Computed values

Compound  Symmetry  Theory  Result
α-gadolinium metaborate  -  DFT-PBE  formation energy -2.72 eV/atom
LiCrMo2O8  P1  r²SCAN+U  net magnetic moment 0.00 μB/atom
TiCoSr2O6  Fm-3m, no. 225  r²SCAN+U  largest atomic moment 0.96 μB; magnetisation 0.00 T; lead of parallel spins over the best other order -3.4 meV per magnetic atom
RuLi3O4  P2/c, no. 13  DFT-PBE  theoretical least direct gap 0.87 eV
SnNaP  P63mc, no. 186  DFT-HSE06  theoretical least direct gap 1.73 eV
CuSiS  P-3m1, no. 164  DFT-r2SCAN  formation energy -0.24 eV/atom
Ta4EuC2N3  P63mc, no. 186  DFT-r2SCAN  formation energy -1.04 eV/atom
Fe2CaB6  Immm, no. 71  DFT-r2SCAN  largest atomic moment 1.44 μB; magnetisation 0.00 T; size of the spin polarisation at Fermi level 0.0 %; lead of parallel spins over the best other order -66 meV per magnetic atom
AgBa2BSe4  I-42m, no. 121  DFT-PBE  theoretical band gap 1.06 eV
Mn3CrSe4  Pmn21  DFT-r2SCAN  formation energy -0.79 eV/atom
tripotassium hexafluorogallate  Fm-3m, no. 225  TASK  theoretical excess of the least direct gap over the band gap in TASK 0.00 eV
Cr3InS6  R3, no. 146  DFT-r2SCAN  volume 18.3 Å³/atom